DFT results

Li4ScCrO6 in C2 by r2SCAN+U => site moments (Cr) 0.93 μB
C9H7FO in P-1 by r2SCAN+rVV10 => formation energy -0.24 eV per atom
Fe3Co in P-1 by r2SCAN => log moment slope with log volume 0.42, hydrostatic bulk modulus 197 GPa
beta-cobaltous sulfate by r2SCAN+U => largest spin moment within a sphere 2.61 μB, mean spin splitting in the top 1 eV of filled states 0.015 eV, mean spin splitting in the bottom 1 eV of empty states 0.002 eV, best other order less best altermagnet 1.2 meV per magnetic atom [lab value: ordered moment = 3.84 μB (β, for Co, 4.2 K, neutron diffraction)]